crystal; space group; system; functional; remark; theoretical band gap [eV]
BaSn2Te3; P-1; (010) surface, 7.0 Å film; HSE12s; -; 0.75
CaYRh4Sn2; P-6m2; (11-20) surface, 4.4 Å film; HSE12; -; 0.00
Sr₄SnP; P4/mmm; -; HSE12; -; 0.00
LuAgTe2; P-421m; (101) surface, 7.7 Å film; HSE; -; 2.14
KAg₃ZrSeS₃; R3m; -; evGW0@PBEsol; -; 2.29
WSTe; R3m; atomically thin sheet, 4-layer stack; WC; -; 0.41
KMnCl₃; P2₁/m; (010) facet, 7.8 Å thick film; GGA-PBEsol; not the ground state; 2.06
ordered SrYAuSe₁.₅S₁.₅; Pm; -; M08-SO; -; 3.61
VSn₂Se₆; P3̄1m; atomically thin sheet, 1L nanosheet; r2SCAN+D3(BJ); -; 0.00
Sc₅Fe; C2/m; (100) facet, 5.1 Å thick film; HSE; -; 0.00
Cd₃STe₂; P3m1; (112̄0) facet, 4.4 Å thick film; GGA-PBEsol; -; 2.04
Fe₇Ni₃; -; (100)-oriented film, parent-cubic {110} orientation, with a thickness of about 13 Å; GGA-PBEsol; -; 0.00
MnAu₂Ag; I4̄m2; (100) facet, 4.0 Å thick film; TASK; -; 0.00
GaAl₂PAs₂; Immm; (001) facet, 11.3 Å thick film; v2-sregTM; -; 0.00
V8Co; I4/mmm; (110) surface, 12.3 Å film; r²SCAN; -; 0.00
TaRhSi; Pnma; (001) facet, 10.9 Å thick film; HSE; -; 0.00